Q: What does r2SCAN meta-GGA give for Pb₃TiO₆ [R3]?
A: The net moment is 0.00 μB/atom.

Q: What does r2SCAN meta-GGA give for ordered MnSb₀.₅As₀.₅ [P-6m2]?
A: The net moment is 1.87 μB/atom.

Q: What does r2SCAN meta-GGA give for Hf₂TcOs [Fm-3m]?
A: The net moment is 0.00 μB/atom.

Q: What does DFT-LDA give for RbNaTa2O6 [R3m]?
A: The net moment is 0.00 μB/atom.